* orthorhombic Ba2RhPdSn4 (Amm2): r2SCAN energy of formation -0.72 eV per atom
* MgLi2PbS4 (I-42m): PBEsol+D3(BJ) energy of formation -1.02 eV per atom
* tetragonal Fe2Ni9Pb (P4/mmm): LDA (remark: doubtful: it includes the strain energy of another functional's geometry) energy of formation 0.06 eV per atom
* orthorhombic ordered MnSe0.5Te0.5 (Pmmn): PBEsol (remark: not the ground state) energy of formation -0.09 eV per atom